First-principles data

compound & space group & case & method & remark & ¹⁷O A$_{iso}$ [MHz] & ¹⁷O dipolar hyperfine coupling T (A∥ = a$_{iso}$ + 2T) [MHz] & ¹⁷O quadrupole coupling constant [MHz] & site spin magnetisation (Voronoi-cell integration) [electrons] \\
\hline
cubic Y$_2$O$_3$ & Ia$\bar{3}$ & Zn$_\text{Y}$, charge +2, spin 3/2, on the Y site with 6 O at a mean 2.28 Å, about C3 symmetry, nucleus: O with 4 Y at 2.24 to 2.35 Å, 2.73 Å from the atom with the most spin, mean of 3 alike & PBEsol on HSE06 geometries & a lower, rearranged state exists; the ground state is unsure & -2.58 & -6.58 & -2.32 & 0.132 \\